DFT results

Task: estimate the LAK on r2SCAN geometries result for a Ga atom (bonded to 4 O; to 5 O without the defect; 2.34 Å from the defect) at an O vacancy (charge 0; the missing O was bonded to 1 In, 2 Ga and 1 Zn; nearest metals Zn at 1.5 Å, Ga at 1.7 Å, Ga at 2.3 Å, In at 2.4 Å and Ga at 3.7 Å) in low-density a-InGaZnO$_{4}$ (ρ = 5.53 g/cm³) (remark: such values missed their lab check; a learned potential made the glass).
Answer: quadrupole coupling C_Q of ⁷¹Ga 17.8 MHz